First-principles data

Formula & Symmetry & Case & Functional & Remark & net spin magnetic moment per cell [Bohr magnetons] & Maximum spin magnetic moment on a single atom [Bohr magnetons] \\
\hline
MgCdZnO$_3$ & P3m1 & substitutional Cu impurity at the Zn site, site fraction 1/4 & PBE+U+D3(BJ) & - & 1 & 0.672 \\
polar orthorhombic zirconium oxide & - & substitutional N impurity at the O site (3-fold site), 12.5% N doping & PBE & - & 1 & 0.270 \\
MgZn$_2$S$_2$Se & P3m1 & substitutional As impurity at the Se site, at a (0001) biaxial strain of +1.5% (ordered structure's axes), site fraction 1/4 & HSE06 & doubtful & 0.000 & 0.000 \\
scheelite-type hafnium germanate & - & substitutional Sb impurity at the Ge site, site fraction 1/4 & PBE & - & 0.993 & 0.247 \\